DFT results

formula	case	theory	remark	log10 of the equilibrium fractional coverage by the intact molecule, ignoring reactions (250 °C)
amorphous Si3N4 with 4.3 NH2 and 4.3 NH per nm², carrying the product of N-H* + Ru(EtCp)(dmpd) → N-Ru(EtCp)* + Hdmpd	H2 adsorbed, at a gas pressure of 10 Pa, in a 1.16 nm² simulation cell	transition-state theory on rev-vdW-DF2//r2SCAN+rVV10	not checked against measurements; includes a rearrangement of the surface; one patch of a glass that a learned potential made; the precursor's own reaction is doubtful; the reference surface relaxed to a lower form; the slab has a lower form	-8.9
amorphous Ta2O5 with 4.7 OH/nm²	bis(cyclopentadienyl)ruthenium adsorbed, at a gas pressure of 10 Pa, in a 1.27 nm² simulation cell	transition-state theory on HSE06-D3(BJ)//r2SCAN+rVV10	not checked against measurements; one patch of a glass that a learned potential made; the slab has a lower form	-1.0
bare TiN(100)	tricarbonyl(2,3-dimethylbutadiene)ruthenium adsorbed on a full inhibitor layer of acetic acid (bound by AcOH → C2H3O2* + ½ H2; 5.6 per nm²), 1.78 nm² cell, gas at 10 Pa	transition-state theory on optB88-vdW//r2SCAN+rVV10	not checked against measurements; its electronic state is in doubt; with estimated vibrations	-10.1
dimerized Si(100)-(2×1) surface saturated with one H atom per dimer atom	tetrakis(dimethylamido)hafnium adsorbed on a full inhibitor layer of butylphosphonic acid (bound by BuPO3H2 + H* → PC4H10O3* + H2; 5.1 per nm²), at a gas pressure of 10 Pa, in a 1.18 nm² simulation cell	transition-state theory on r2SCAN+rVV10	not checked against measurements; with estimated vibrations	-7.9